Within SevenNet-l3i5 (machine-learned potential), Ni2AgCuIn2 in P3m1 (ε_biax = -3% in the (11-20) plane, all other strains zero) (remark: without LO-TO splitting) is found to have a top optical phonon of 217 cm⁻¹.